At the r2SCAN+rVV10 level, luzonite-type In$_{0.75}$Ga$_{0.25}$As in P-43m shows an elastic stiffness C11 of 91.1 GPa, an elastic stiffness C12 of 49.1 GPa and an elastic stiffness C44 of 42.3 GPa.
According to r2SCAN+rVV10, Bi$_{12}$InPt$_{4}$ in Im-3 has an elastic stiffness C11 of 123 GPa, an elastic stiffness C12 of 54.7 GPa and an elastic stiffness C44 of 16.3 GPa.
According to DFT (r2SCAN), SnAu$_{3}$Mg$_{2}$Y$_{3}$ in Amm2 has an elastic stiffness C44 of 36.5 GPa, an elastic stiffness C55 of 49.1 GPa and an elastic stiffness C66 of 45.3 GPa.
At the r2SCAN+U level, Co$_{3}$NbP$_{4}$O$_{16}$ in Pm shows an elastic stiffness C44 of 44.9 GPa, an elastic stiffness C55 of 39.2 GPa, an elastic stiffness C66 of 28.9 GPa, an elastic stiffness C15 of -3.3 GPa, an elastic stiffness C25 of 1.5 GPa and an elastic stiffness C35 of -11.8 GPa.